At the HSE level, NaZnAs (space group P63/mmc) shows a calculated minimum direct energy gap of 1.34 eV.